DFT results

MEAM (force field) run on CoV8 (I4/mmm) finished: V/N = 13.3 Å3/atom